Simulation summary

Calculations on L10 CoNi (1/1 superlattice) with HSEsol yield a computed band gap of 0.0 eV.